Computed values

According to ωB97M-V/SMD//B3LYP-D4, the second transition state in the aqueous cleavage of the Si-Si bond of Si(OH)2-Si on an edge of a ten-atom cage cut from silicon and capped with H, as on a (100) face (a cluster model of silicon) by HF with H3O⁺ (3 further explicit waters, etchant at 1 mol/L, its parts already together, associative path; at this point: Si-Si breaks and 3 H transfers) has a Si-Si Wiberg bond order (bond to the leaving group) of 0.10, an intrinsic atomic orbital charge on the central Si of 1.54 e and an intrinsic atomic orbital charge on the leaving Si of -0.43 e.
According to RPBE//rev-vdW-DF2, the reaction Al(iPr-amd)I* → Al(iPr-amd)* + I* on Al-terminated NiAl(100) (iPr-amd: N,N'-diisopropylacetamidinate) (remark: the barrier may be far too high, as the top wasn't joined to the reactant; no saddle, as the path falls straight to the products) has an energy of the proposed path's top above the adsorbed reactant of 0.38 eV.
According to HSE06 ΔSCF on r²SCAN geometries, an O atom (neighbours Ga at 1.86 Å (which has 4 O), In at 2.17 Å (5 O), In at 2.22 Å (7 O), In at 2.41 Å (7 O)) in amorphous In-Ga oxide (In:Ga = 2:1) (defect-free, quenched sample 4) (remark: not checked against measurements; a learned potential made the glass) has a core-level O 1s binding-energy shift (relative to its element's mean in the defect-free film) of -0.08 eV.
At the optB88-vdW//rev-vdW-DF2 level, the reaction Rh(Me-amd)(CO)2* → Rh(Me-amd)(CO)* + CO* on Rh(111) precovered with 10.2 Si per nm² (1.57 nm² cell, Me-amd: N,N'-dimethylacetamidinate) (remark: the same calculation in rev-vdW-DF2 missed its lab check on clean surfaces' barriers; the barrier may be too high, as the path starts above the reactants' lowest state) shows an energy of the transition state relative to the gas-phase reactant of -2.52 eV.
At the LAK ΔSCF on r²SCAN geometries level, an O atom (neighbours Ga at 1.95 Å (which has 5 O), In at 2.10 Å (5 O), Zn at 2.13 Å (4 O), Zn at 2.13 Å (4 O); 3.1 Å from the defect) at an O vacancy holding one H (charge +1; as H on metal; the missing O was bonded to 3 In and 1 Zn; nearest metals In at 2.2 Å, In at 2.5 Å, Zn at 2.5 Å, In at 2.5 Å and In at 3.0 Å) in amorphous In-Ga-Zn oxide (In:Ga:Zn = 1:3:6) (remark: not checked against measurements; a learned potential made the glass; without the cell's charged background, about 0.2 eV higher per unit of positive charge) shows a core-level O 1s binding-energy shift (relative to its element's mean in the defect-free film) of 0.27 eV.
At the B3LYP-D4/C-PCM level, the peracetic-acid-mediated oxidation of the Si-C linkage of Si(OH)F$_2$-CH$_3$ (cluster model of low-k OSG) in water (reactants plus 3 explicit H2O, etchant conc. 1 M, multistep oxidative route) (remark: this method missed its lab check) shows a Gibbs energy rise at 25 °C (between the two points that set ωB97M-V's barrier) of 114.5 kJ/mol.
According to r²SCAN+rVV10, the Pt(111)/wz-Al$_{0.67}$Sc$_{0.33}$N(0001)/Pt(111) heterostructure under short-circuit conditions (8 cation planes thick, ordered alloy with zigzag chains of the rarer cation, fcc Pt strained to fit the film, abrupt single-domain model, with Nb in place of the metal of the electrode's first plane at its top interface, at the top electrode) (remark: this method missed its lab check; an electrode reconstructed; includes any change in the interface's bonding) has a change in the electron barrier on polarization switching (pointing away from the electrode minus toward it) of -0.85 eV and an effective screening length of -0.034 Å.
According to rev-vdW-DF2//r²SCAN+rVV10, the reaction O-H* + Zr(NMe2)4 → O-Zr(NMe2)3* + HNMe2 (first ligand exchange) on Si(100)-(2×1), with one OH and one H on each dimer, and every OH on the same side of the row (1.18 nm² cell) (remark: r2SCAN+rVV10 missed its lab check on barriers; no saddle was found; other bonds change too; the barrier from the intact adsorbed state is unknown) has an overall barrier (largest rise from any state to a later one, desorption included) of 1.21 eV.
At the DD-PBE0 on HSE06 geometries level, a complex of F replacing O and Mg replacing Hf in ordered Hf$_{0.5}$Zr$_{0.5}$O$_2$ in Pc (polar orthorhombic phase, alternating Hf/Zr (001) layers, charge state 0, S = 1/2, O site coordinated by 1 Hf and 2 Zr (average distance 2.11 Å), approximately C1 symmetry) (remark: this charge is never the stable one) shows a net spin on all the F atoms of 0.00 electrons, a net spin on all the Hf atoms of -0.01 electrons, a net spin on all the Mg atoms of -0.01 electrons, a net spin on all the O atoms of 1.03 electrons and a net spin on all the Zr atoms of -0.02 electrons.
At the r2SCAN meta-GGA level, Sc/P co-doped tetragonal HfO$_2$ (P42/nmc) with 3.12% Sc and 3.12% P on the cation sites (fully relaxed, single Hf$_{30}$ScPO$_{64}$ SQS) (remark: not checked against measurements; the tetragonal cell is distorted, and is tetragonal only on average; the cell is held, and may deform if free) shows a mean optical permittivity of 4.66.
At the HISS level, an O vacancy near the interface of HfO2/SiO2 on Si(001) (model 2) (interface 3, second contact of SiO$_2$ with HfO$_2$, 1.0 Å into a-SiO$_2$, site coordinated by 2 Si) (remark: one site in one model; shallow levels aren't counted) shows a stable charge across the gap of Si of 0.00 e.
According to r²SCAN on HSE06 geometries, a complex of Ca replacing Hf and Nb replacing Hf in monoclinic HfO$_2$ (charge -2, spin 1/2, about C1 symmetry, nucleus: Hf with 7 O at 2.05 to 2.24 Å, 3.41 Å from the atom with the most spin) (remark: hardly checked against measurements for such a metal; the isotropic part lacks core polarization) has an isotropic ¹⁷⁷Hf hyperfine coupling a of 15.1 MHz and an axial ¹⁷⁷Hf hyperfine coupling b (A∥ = a + 2b) of 0.23 MHz.